DFT results

With PET-MAD corrected by r2SCAN, by classical dynamics, we obtain for La3Ca2H13 (C2/m, no. 12) (element: H, temperature: 600, vacancies: 2) a log₁₀ D_tr of H (or upper bound) at 600 K for a vacancy fraction of 2% on its sublattice (classical MD, DFT-corrected potential) of -5.29 cm²/s, a log H-ion conductivity (or upper bound) at 600 K with 2% H vacancies of 0.11 log₁₀ of S/cm and an Arrhenius activation energy of hydrogen diffusivity with 2% of hydrogen sites unoccupied from MD simulations using a DFT-corrected machine-learning potential of 0.30 eV.